| compound | space group | case | theory | remark | Ω_rel at q = 0 [Å^3] | min. slope of formation energy vs. (001) biaxial tensile strain across orientational variants of the defect, charge 0 [meV/%] | upper bound over defect orientations of the formation energy change per unit tensile biaxial strain in the (001) plane, defect charge 0 [meV/%] | dE_f/dε for uniaxial stress ∥ [110] (ε > 0 in tension, q = 0, min. over orientations) [meV/%] | dE_f/dε for uniaxial stress ∥ [110] (ε > 0 in tension, q = 0, max. over orientations) [meV/%] |
|---|---|---|---|---|---|---|---|---|---|
| 3C-CSi | F-43m | Si-site P neighboring a vacant C site, lowest formation energy configuration for each q | DFT-r2SCAN | not checked against measurements | -1.9 | -5 | 118 | -62 | 187 |